{"compound": "amorphous form of InGaZnO4", "system": "Zn atom (bonded to 4 O; 2.85 Å from the defect) at an O vacancy (charge 0; the missing O was bonded to 2 Ga and 1 Zn; nearest metals Ga at 1.4 Å, Ga at 1.5 Å, Zn at 2.8 Å, In at 2.9 Å and In at 3.4 Å)", "method": "r²SCAN", "remark": "not checked against measurements; a learned potential made the glass; includes a lasting rearrangement of the glass; with the core hole its sign may differ", "initial-state zinc 1s core-electron binding energy minus its mean value in the film without defects [eV]": 0.30, "change in the atom's initial-state Zn 1s binding energy on introducing the defect [eV]": -0.21}